Q: What does r2SCAN give for Ni2MnO3 in P-3m1?
A: The net magnetic moment is 0.00 μB per atom.

Task: estimate the r2SCAN result for calcium titanium trioxide (CaTiO$_3$) in R3c, no. 161.
Answer: density 3.98 g/cm³, energy above competing phases 10 meV/atom and cohesive energy 6.50 eV/atom
In the lab, CaTiO3 (Pnma) shows a density of 4 g/cm³.

Q: What does r2SCAN give for Ti2Nb3W5Si8N22 in P-6m2 (remark: the magnetic order is undecided)?
A: The largest atomic moment is 0.34 μB, the magnetisation is 0.00 T, the size of the spin polarisation at Fermi level is 0.00 % and the lead of parallel spins over the best other order is -1 meV per magnetic atom.

Task: estimate the PBEsol result for Sc$_2$RhN in P4mm, no. 99.
Answer: density 6.23 g/cm³, energy above competing phases 62 meV/atom and states at Fermi level 0.21 per eV per atom

Q: What does phonons at Γ and the response to a field (r2SCAN) give for Cu2AgSnP7 in P21?
A: The static permittivity, as AMSET was given it is 17.0 and the polar phonon's effective energy is 15 meV.

Q: What does r2SCAN give for Y$_2$Sc$_3$O$_7$ in C2/m, no. 12?
A: The least plasma energy over polarisations is 1.10 eV, the ratio of the second-greatest to the greatest of the three principal plasma energies is 0.49, the share of sunlight that a flat surface absorbs is 73 %, the transmittance of daylight through a film 10 nm thick is 93 %, the plasmonic quality −ε1/ε2 at 633 nm is 0.00 and the reflectance at 633 nm is 16 %.

Task: estimate the Boltzmann equation in r2SCAN+rVV10 result for Ag2MgSiTe4 in I-42m (temperature: 300).
Answer: mean lattice thermal conductivity at 300 K by the Boltzmann equation in r2SCAN 0.97 W/(m K), lattice thermal conductivity in its worst direction at 300 K by the Boltzmann equation in r2SCAN 0.72 W/(m K), ratio of the best direction's lattice thermal conductivity to the worst's at 300 K by the Boltzmann equation in r2SCAN 1.52, mean width of the phonons, as a share of their frequency, at 300 K by the Boltzmann equation in r2SCAN 4.37 % and share of the lattice thermal conductivity that is tunnelling between modes at 300 K by the Boltzmann equation in r2SCAN 9.96 %

Task: estimate the r2SCAN result for niobium subnitride (Nb$_2$N) in Pbcn, no. 60.
Answer: shear modulus 141 GPa and Young's modulus 360 GPa

Task: estimate the r2SCAN result for HfSe in P-6m2, no. 187.
Answer: volume 19.3 Å³ per atom

Q: What does Boltzmann equation in r2SCAN+U give for chromic phosphate (CrPO$_4$) in Cmmm, no. 65 (temperature: 300, grain: 20) (remark: without scattering by spins)?
A: The mean lattice thermal conductivity at 300 K by the Boltzmann equation in r2SCAN+U is 50.40 W/(m K), the lattice thermal conductivity in its worst direction at 300 K by the Boltzmann equation in r2SCAN+U is 28.99 W/(m K), the ratio of the best direction's lattice thermal conductivity to the worst's at 300 K by the Boltzmann equation in r2SCAN+U is 2.12 and the mean lattice thermal conductivity in r2SCAN+U at 300 K in grains of 20 nm is 15.6 W/(m K).

Task: estimate the HSE06 result for Na$_2$AgAl$_3$Se$_6$ in C2/c, no. 15.
Answer: calculated band gap 2.92 eV

Q: What does r2SCAN give for KU2S6 in R32 (remark: the magnetic order is undecided)?
A: The net magnetic moment is 0.11 μB per atom.